compound & system & method & remark & molecular ΔE_ads (negative for binding) [eV] \\
\hline
amorphous SiO2 surface bearing 4.1 OH groups per nm² & (cyclopentadienyl)trimethoxohafnium adsorbed on a full inhibitor layer of bis(dimethylamino)dimethylsilane (bound by SiMe2(NMe2)2 + H* → SiC4H12N* + C2H7N; 2.1 per nm²), 1.45 nm² of surface per supercell & r2SCAN+rVV10 & not checked against measurements; one patch of a glass that a learned potential made; the slab has a lower form & -0.76 \\